Simulation summary

the reaction cyclo[C(CH3)(NCH3)N(CH3)SiH2]* → SiH2N(C(CH3)(NCH3))(CH3)* on Ni/Si-terminated NiSi(010) (axes b < a < c) was studied in optB88-vdW//rev-vdW-DF2 (remark: the same calculation in rev-vdW-DF2 missed its lab check; a bond is so stretched that an adsorbate may be little more than its pieces; the barrier may be far too high, as the path may not begin at the reactant's lowest pose; the path may not begin at the reactant's pose), where its intrinsic activation energy of the surface step, from the adsorbed reactant equals 0.44 eV.
Within optB88-vdW//rev-vdW-DF2, the surface reaction MoCl(a) → Mo(a) + Cl(a) over Si-terminated Mo3Si(110) precovered by Si at 5.9 per nm² (supercell area of 1.35 nm²) (remark: the same calculation in rev-vdW-DF2 missed its lab check on clean surfaces' barriers; the surface itself rearranges; the top lies below the separated reactants or products) is found to have an intrinsic activation energy of the surface step, from the adsorbed reactant of 0.24 eV and a ΔE_TS relative to the clean surface (gas-phase reference for both) of -0.51 eV.
Within r2SCAN+rVV10//rev-vdW-DF2, bond cleavage in N2O* to yield N2* and O* on Rh(111) with an acetylacetonate adlayer of 1.9 ligands nm⁻² (1.57 nm² cell, acac: acetylacetonate) (remark: the same calculation in rev-vdW-DF2 missed its lab check on clean surfaces' barriers; the slab's lower magnetic state isn't used) is found to have an intrinsic activation energy of the surface step, from the adsorbed reactant of 0.12 eV, an activation barrier for the back reaction starting from separately adsorbed products of 2.78 eV and a transition-state level on the energy profile, with the gas-phase reactant as zero of -0.70 eV.
the reaction AlH2(acac)* → AlH(acac)* + H* on Pt(111) (acac: acetylacetonate) was studied in RPBE//rev-vdW-DF2 (remark: the saddle is mainly another motion than the bond's breaking; the reactant is unbound in this method, so this means little), where its intrinsic activation energy of the surface step, from the adsorbed reactant equals 0.16 eV.